Calculated properties

Calculations on a substrate-free layer, 1.02 nm thick, parallel to the (100) plane of cubic scandium trialuminide (Al3Sc) (space group Pm-3m) (5-atomic-layer slab, Al termination on both surfaces, ordered N overlayer adsorbed on the upper one at a coverage of 6 atoms/nm², 300 K, current ∥ [011]) with PBEsol on rescaled r2SCAN geometries (remark: not checked against measurements) yield a ballistic conductance per unit width of 5.67 G₀/nm, an area-normalized ballistic conductance of 0.431 ×10¹⁵ S/m², a ballistic conductance per unit area relative to bulk of 0.748, a conductivity ratio σ/σ_bulk assuming equal, constant relaxation times of 0.574 and a ballistic conductance ratio G/G_clean (same crystallographic direction) of 0.831.
Calculations on InP (F-43m) at 6.25% Cd occupancy of the In site (1.2×10²¹ Cd atoms per cm³) (ordered neutral dopants, lattice constants fixed at pristine r2SCAN+rVV10 values) with r2SCAN (remark: not checked against measurements) yield a SOC correction to EV − EF in a rigid-band model of the pristine host at equal hole density of 0.029 eV.
With r2SCAN+rVV10 on rescaled PBEsol geometries, we obtain for the solute element Al at the (0001)-oriented free surface of hexagonal ruthenium (Ru) (space group P6_3/mmc) (type-B close-packed step (triangular microfacet) of the unreconstructed (01-19) vicinal face, alternating A and B steps at a mean spacing of 10.5 Å, Al coverage of one per 8.1 Å of step, with respect to Al replacing a first-layer Ru atom in the center of the terrace) (remark: not checked against measurements) a substitutional site energy at a step-edge Ru position of -0.08 eV, an E_site (solute replacing top-layer Ru at the step foot) of 0.71 eV, a relative energy of the step-bound adatom configuration (additional Ru atom taken at the bulk energy per atom) of 0.47 eV and an energy of the terrace adatom site, with the extra Ru atom at its bulk chemical potential of 1.26 eV.
Calculations on the product complex for the gas-phase ligand-exchange reaction SiF4 + AlH3 → SiHF3 + AlH2F (in the singlet electronic state) with PW6B95-D3(BJ)//ωB97X-D3(BJ) (remark: not checked against measurements) yield a ΔH(298 K) relative to separated reactants of -85.4 kJ/mol.
With r2SCAN+rVV10//rev-vdW-DF2, we obtain for SiH4* dissociation into SiH3* and H* on the Si-terminated (112) surface of tetragonal MoSi2 with 7.3 preadsorbed O atoms per nm² (cell cross-section 1.24 nm^2) (remark: the same calculation in rev-vdW-DF2 missed its lab check on clean surfaces' barriers; the surface itself rearranges; the layer rearranges into a lower form than its reference; the layer has a lower arrangement that the search missed; counts from the reactant's rearranged layer; may include a further rebuilding of the surface) an activation energy from the adsorbed reactant of 0.80 eV and a transition-state energy relative to the separately adsorbed products of 2.14 eV.
With r2SCAN, we obtain for a Ga atom (bonded to 4 O; 3.25 Å from the defect) at an O vacancy holding one H (charge -1; as H on metal; the missing O was bonded to 2 Ga and 1 Zn; nearest metals Ga at 1.2 Å, Ga at 1.8 Å, Zn at 2.5 Å, Ga at 3.3 Å and Ga at 3.3 Å) in amorphous Ga-Zn oxide (Ga:Zn = 5:1) (remark: such values missed their lab check; a learned potential made the glass; metals trap two of the electrons, and in HSE06 such forms are almost never as stable as charge +1) a ⁷¹Ga quadrupolar coupling constant C_Q of 8.9 MHz and an electric field gradient asymmetry parameter of 0.14.
With rev-vdW-DF2, we obtain for solid Rh(C5H6ClO2)3 (C5H6ClO2 has SMILES CC(=O)C(Cl)=C(C)[O-]) (hypothetical molecular crystal isostructural with its iron counterpart, space group C2/c, 2 formula units per primitive cell) (remark: this method missed its lab check on differences between like compounds; this functional's sublimation energies depend on the pseudopotentials) a static sublimation energy without vibrational contributions of 146.6 kJ/mol, a ΔH_sub(298 K) estimated as ΔE_static − 2RT of 141.6 kJ/mol, an E(unrelaxed isolated molecule) − E(crystal per molecule) of 157.3 kJ/mol and an energy change on relaxing an isolated molecule from its crystal geometry of -10.7 kJ/mol.
Calculations on interstitial H (charge 0; as H on metal; nearest metals In at 1.8 Å, Ga at 3.0 Å, Ga at 3.6 Å, Zn at 3.6 Å and Zn at 4.3 Å) in a-InGaZnO4 at a low density of 4.75 g/cm³ with LAK on r2SCAN geometries (remark: not checked against measurements; a learned potential made the glass; the structure isn't a minimum in HSE06; this form is never the stable one in HSE06) yield an rms width of the whole ESR spectrum from In, Ga and H hyperfine coupling of 93.4 mT, a standard deviation σ of the entire In, Ga and H hyperfine pattern in ESR after removing the nucleus with the largest contribution of 17.5 mT and a spin participation number divided by the number of atoms in the cell (N ≈ 170) of 0.029.
Calculations on a complex of Ge incorporated on the Si sublattice and a C vacancy in 4H-silicon carbide (space group P6_3mc) (4H polytype, charge -1, spin 1/2, on the hexagonal site of C and the hexagonal site of Si, about C1 symmetry, nucleus: C with 4 Si at 1.88 to 1.91 Å, 1.91 Å from the atom with the most spin) with HSE06 yield a ¹³C hyperfine A-tensor eigenvalue closest to zero of 42.0 MHz, a ¹³C hyperfine tensor eigenvalue with the second-largest absolute value of 42.6 MHz, a ¹³C hyperfine tensor eigenvalue with the largest absolute value of 56.6 MHz and a core contribution to A_iso(¹³C) of -3.88 MHz.
With PBEsol, we obtain for the band of the Si-C stretch of CH3 bonded to Si (mixed with the wag of SiH2 bonded to C and Ge; one mode per cell) at the reacting site after the step SiH3CH3(g) → SiH2CH3* + H* (at the two atoms of one dimer (bare Si and bare Ge)) on clean 2×1-reconstructed Si(001) surface (supercell cross-section 2.4 nm²) (remark: not checked against measurements; the product may have lower forms) an out-of-plane IR intensity per cell of 10 km/mol.
Calculations on Li on W's site in 2H-WSe2 (space group P63/mmc) (in the growth that favours it most, with chemical potentials relative to the elements of -2.13 eV for Li and -1.83 eV for W) with r2SCAN+rVV10 with HSE06 band edges (remark: an unsure finite-size correction; not checked against measurements) yield an energy of formation for net charge -4 with the electron chemical potential at the VBM of 8.29 eV.
Calculations on the gas-phase reaction SiI2(CH3)2 → SiI2CH2 + CH4 with ωB97M-V//PBE0-D3(BJ) (remark: this method missed its lab check on main-group barriers) yield an activation enthalpy ΔH‡ at 298 K, one step of 387.7 kJ/mol.
With r2SCAN-D4//ωB97X-D3(BJ), we obtain for gaseous IrO⁺ (quintet, cation of: iridium monoxide) (remark: the singlet is spin-contaminated, so the true gap may differ much) a ΔE(quintet → singlet) excluding zero-point energy of 0.61 eV.
Calculations on a Cl atom (bonded to Si) of intact adsorbed SiCl4 on OH-terminated m-HfO2(-111) (terminal OH: 2.3 nm⁻², bridging OH: 2.3 nm⁻²) (θ = 0.76 nm⁻²) with r2SCAN ΔSCF on r2SCAN+rVV10 geometries (remark: its lab check passed, but had no case like this; at best metastable, as a reacted form is lower) yield a Cl 2p3/2 binding energy (referenced to the vacuum level of the adsorbate-free surface, calibrated to one measured line) of 204.88 eV.
Calculations on the [WO3(H3SiO4)]⁻ anion in water (tetrahedral, singlet, ligand bound by 1 O, protonated at O ×3; ligand, in any protonation state: silicate) with ωB97M-V/SMD//B3LYP-D4 with no outer waters yield an intrinsic atomic orbital partial charge on tungsten of 2.07 e, a H3SiO4 ligand group charge from intrinsic atomic orbital analysis of -0.47 e, a mean IAO partial charge per oxo oxygen of -0.87 e and a charge of the most positive hydrogen atom in the intrinsic atomic orbital basis of 0.427 e.
With RPBE//rev-vdW-DF2, we obtain for the dissociation of adsorbed SiClI2 into adsorbed SiI2 and adsorbed Cl on the Si-terminated (021) surface of C49-TiSi2 (indexed with a < c < b) (remark: not checked against measurements; the surface itself rearranges; an adsorbate has partly split) a reaction energy at infinite separation of the adsorbed species of -0.64 eV.
Calculations on HfCl4 adsorbed on a full inhibitor layer of bis(dimethylamino)dimethylsilane (bound by SiMe2(NMe2)2 + 2 H* → SiC4H13N* + C2H7N; 2.0 per nm²), less one molecule per cell, on a-WO3 surface (4.1 OH nm⁻²) representing the native oxide of tungsten (simulation cell cross-section 1.46 nm²) with transition-state theory on r2SCAN+rVV10 (remark: not checked against measurements; one patch of a glass that a learned potential made; with estimated vibrations) yield a kB T² d ln k_des/dT for molecular desorption at 250 °C of 2.07 eV, a log₁₀ of the Arrhenius prefactor for desorption of the intact molecule, in s⁻¹, at 250 °C of 17.8, a log10 of the molecular desorption rate constant in s⁻¹ at 150 °C of -6.9, a log10 of the molecular desorption rate constant in s⁻¹ at 250 °C of -2.2 and a log10 of the molecular desorption rate constant in s⁻¹ at 350 °C of 1.0.
With rev-vdW-DF2//r2SCAN+rVV10, we obtain for SiH2Cl2* on bixbyite In2O3(111) fluorinated with 3.4 bridging F per nm² (non-dissociative adsorption, θ = 0.56 nm⁻²) (remark: not checked against measurements; partly dissociated, with a bond stretched by over 18%; at best metastable, as a reacted form is lower in r2SCAN+rVV10; a bond of the surface opens) an adsorption energy E_ads (negative = exothermic) of -1.12 eV.
Calculations on c-[CH2CH2CHCHCH] adsorbed on Al3Ta(110) with Al termination with rev-vdW-DF2 yield a nearest-neighbour C_ads–Al_surf distance of 2.19 Å and a largest C-C bond length inside the adsorbate of 1.56 Å.
With r2SCAN, we obtain for an O atom (bonded to 1 Ga and 2 Zn; 2.97 Å from the defect) at an O vacancy holding one H (charge +1; as H on metal; the missing O was bonded to 4 Zn; nearest metals Zn at 1.8 Å, Zn at 1.9 Å, Zn at 1.9 Å, Zn at 2.7 Å and Ga at 3.8 Å) in a-Ga-Zn-O (cation ratio Ga:Zn = 1:5) (remark: not checked against measurements; a learned potential made the glass; without the cell's charged background, about 0.2 eV higher per unit of positive charge; with the core hole its sign may differ) an initial-state contribution to the O 1s binding energy shift from the average over O atoms in the defect-free film of 0.05 eV and a change in the atom's initial-state O 1s binding energy on introducing the defect of 0.17 eV.
Calculations on the reaction Si-O + H2 → Si-H + H-O of one molecule with one Si-O bond in amorphous organosilicate dielectric (SiCOH) with a CH2 bridge fraction of 0.25 (model composition Si32C16O48H32) (one representative site, d(Si–O) = 1.63 Å, ∠Si–O–Si = 128°, attacked Si bound to 4 O, leaving O to 2 Si) with r2SCAN on r2SCAN+rVV10 geometries (remark: barely checked against measurements; the glass is a bond-switching model; probably about 0.2 eV too low, to judge by coupled cluster on molecules) yield a TS energy (relative to the isolated molecule and bare glass) of 2.76 eV and a reaction barrier measured from the molecule's most stable state beside the bond of 2.79 eV.
Calculations on an O atom (bonded to 2 In and 1 Zn; to 3 In and 1 Zn without the defect; 3.02 Å from the defect) at an O vacancy holding one H (charge -1; as H on metal; the missing O was bonded to 3 In and 1 Ga; nearest metals Ga at 1.7 Å, In at 2.4 Å, In at 2.6 Å, In at 2.9 Å and In at 3.4 Å) in amorphous 3:1:1 indium-gallium-zinc oxide with LAK on r2SCAN geometries (remark: such values missed their lab check; a learned potential made the glass; it may ionize in a larger cell; metals trap two of the electrons, and in HSE06 such forms are almost never as stable as charge +1; includes a lasting rearrangement of the glass) yield a nuclear quadrupole coupling constant C_Q of ¹⁷O of 5.36 MHz.
With rev-vdW-DF2, we obtain for the reaction Ru(chd)(CO)3* → Ru(cyclo[CH2CHCHCHCHCH])(CO)3* + H* on Al-terminated RuAl(100) (chd: 1,3-cyclohexadiene) (remark: this method puts whole depositions too far uphill; an adsorbed state has a lower form, perhaps behind a barrier) a reaction energy at infinite separation of the adsorbed species of -0.47 eV.
With harmonic transition-state theory on RPBE//rev-vdW-DF2, we obtain for breakdown of SiF(CH3)3 already adsorbed on iridium (111) into SiF(CH3)2* and CH3* (remark: the reactant is unbound in this method, so this means little) a log10 of the rate constant of the forward reaction in s⁻¹ at 200 °C of -4.0, a log10 of the rate constant of the forward reaction in s⁻¹ at 300 °C of -1.4 and a log10 of the rate constant of the forward reaction in s⁻¹ at 400 °C of 0.4.